First-principles data

NiIn3O6 (space group P21/c) | r2SCAN+U | formation energy: -1.6 eV/atom
LiF (space group P63/mmc) | DFT-r2SCAN | net magnetic moment μ: 0.0 μB/atom
V₃Si₂O₇ (space group C2/m) | r2SCAN+U | maximum on-site magnetic moment: 2.14 μ_B | μ0M: 0.00 T | energy advantage of parallel spin alignment over the best alternative arrangement: -292 meV per magnetic atom
Sc₂SbTe₅ (space group P3̄m1) | r2SCAN+rVV10 | cell volume per atom: 31 Å3/atom
Mo₃Al₄B₂ (space group Cmcm) | DFT-r2SCAN | net magnetic moment μ: 0.0 μB/atom
CuCoO₂ (space group I2₁3) | r2SCAN+U | bulk modulus B: 73 GPa
Cu₂VO₅ (space group P2₁/c) | DFT-r2SCAN | calculated density: 4.92 g cm⁻³ | E_hull (compound itself excluded from the hull): 23 meV per atom | cohesion energy: 4.80 eV/atom
HfZr₂C (space group I4/mmm) | DFT-r2SCAN | formation energy: -0.4 eV/atom
SrLa2CoO6 (space group Pna21) | r2SCAN+U | computed smallest direct gap: 1.69 eV
Ni2Pd3Cu2Au (space group P4mm) | DFT-r2SCAN | formation energy: -0.1 eV/atom
Zn₃TeO₆ (space group R3) | r2SCANh | computed energy band gap: 3.1 eV
RhVS₄ (space group Cm) | r2SCAN+rVV10 | formation energy: -0.8 eV/atom
RhC₂O₅ (space group Pca2₁) | HSE06+D3 | formation energy: -1.1 eV/atom
Fe₁₁Co₂Pt₃ (space group Pm3̄m) | DFT-r2SCAN | bulk modulus B: 195 GPa
Ni₄RuTa₃Te₄ (space group P2/m) | r2SCAN+rVV10 | computed energy band gap: 0.0 eV
ZnPdScF₇ (space group P2₁/c) | DFT-r2SCAN | cell volume per atom: 13 Å3/atom
CoMnO3(OH) (space group Pm), (10-1) surface | r2SCAN+rVV10 | E_surf: 1.3 J m-2
RbRh₂F₆ (space group Fd3̄m) | DFT-PBEsol | shear modulus: 14 GPa | elastic modulus: 38 GPa
Fe₃Ge₂ (space group P6̄m2) | DFT-r2SCAN | cell volume per atom: 14 Å3/atom
Zr₂Te₃F₂ (space group P2₁/c) | r2SCAN+rVV10 | cell volume per atom: 25 Å3/atom
Zr3O5Se (space group Pmmn) | DFT-HSE06 | computed smallest direct gap: 2.85 eV | computed band gap with SOC: 2.46 eV
Hg₅Ga₂S₈ (space group I4̄m2) | r2SCAN+rVV10 | formation energy: -0.4 eV/atom
Y3NiO6 (space group Cmc21) | r2SCAN+U | calculated density: 5.30 g cm⁻³ | E_hull (compound itself excluded from the hull): 64 meV per atom
Ba₂Si(BF₄)₂F₆ (space group P1) | G₀W₀@r2SCAN | computed Eg,dir − Eg (G0W0, no excitonic effects): 0.02 eV